First-principles data

With r2SCAN+rVV10//rev-vdW-DF2, we obtain for O$_{2}$* → 2 O* on Ru(0001) with 1.3 nm⁻² of preadsorbed hexafluoroacetylacetonate (1.59 nm² cell, hfac: hexafluoroacetylacetonate) (remark: the same calculation in rev-vdW-DF2 missed its lab check on clean surfaces' barriers; any barrier to entering the layer is left out; no saddle was found on the path) an apparent barrier along the proposed path, referenced to the gas-phase reactant of -2.17 eV.
Calculations on the reaction Al(C2H5)2(Cp)* → Al(C2H5)(Cp)* + C2H5* on Al-terminated Ni2Al3(10-11) with rev-vdW-DF2 (remark: this method missed its lab check; no saddle was found on the path) yield an apparent barrier along the proposed path, referenced to the gas-phase reactant of -1.81 eV.
Calculations on Al(CH$_{3}$)$_{3}$* → Al(CH$_{3}$)$_{2}$* + CH$_{3}$* on the (110) face of IrAl, Al/Ir-terminated, with 2.9 PF$_{3}$ nm⁻² preadsorbed (periodic surface cell of 1.02 square nanometres) with optB88-vdW//rev-vdW-DF2 (remark: the same calculation in rev-vdW-DF2 missed its lab check on clean surfaces' barriers; no saddle, as the path falls straight to the products) yield an apparent barrier along the proposed path, referenced to the gas-phase reactant of -1.28 eV.
Calculations on the reaction NiCp(NO)* → Ni(Cp)* + NO* on Al-terminated NiAl(100) with RPBE//rev-vdW-DF2 (remark: it probably has a faster way to split; no saddle, as the path falls straight to the products) yield an apparent barrier along the proposed path, referenced to the gas-phase reactant of -2.03 eV.
With r2SCAN+rVV10//rev-vdW-DF2, we obtain for H transfer to the surface (SiH$_{4}$* → SiH$_{3}$* + H*) on the Si-terminated NbSi$_{2}$(10-12) slab with a preadsorbed Cl layer of 9.1 atoms nm⁻² (periodic surface cell of 1.53 square nanometres) (remark: the same calculation in rev-vdW-DF2 missed its lab check on clean surfaces' barriers; the layer has a lower arrangement that the search missed; the surface itself rearranges; the layer rearranges into a higher form than its reference, and a lower one may exist; the search may have missed a lower arrangement of the layer; may include a further rebuilding of the surface; the barrier may be far too high, as the top wasn't joined to the reactant; any barrier to entering the layer is left out; no saddle, as the path falls straight to the products) an apparent barrier along the proposed path, referenced to the gas-phase reactant of 0.29 eV.
Calculations on the reaction MoOCl4* → MoOCl3* + Cl* on Si-terminated Mo3Si(110) precovered with 8.9 Si per nm² (1.35 nm² cell) with RPBE//rev-vdW-DF2 (remark: no saddle, as the path falls straight to the products; the top lies below the separated reactants or products) yield an apparent barrier along the proposed path, referenced to the gas-phase reactant of -1.44 eV.
With RPBE//rev-vdW-DF2, we obtain for the loss of one O atom from adsorbed O$_{3}$ to the Ni(111) surface, leaving O$_{2}$* and O* (remark: it probably has a faster way to split; no saddle, as the path falls straight to the products; further bonds break past the saddle) an apparent barrier along the proposed path, referenced to the gas-phase reactant of -1.99 eV.
Calculations on Co(CO)$_{3}$(NO)* → Co(CO)$_{3}$* + NO* on the (110) face of CoAl, Al/Co-terminated, with 2.2 CH$_{3}$CH(CH$_{2}$)CH$_{3}$ nm⁻² preadsorbed (periodic surface cell of 0.91 square nanometres) with rev-vdW-DF2 (remark: this method missed its lab check on clean surfaces' barriers; the layer rearranges into a higher form than its reference, and a lower one may exist; the barrier may be far too high, as the top wasn't joined to the reactant; no saddle, as the path falls straight to the products) yield an apparent barrier along the proposed path, referenced to the gas-phase reactant of -2.47 eV.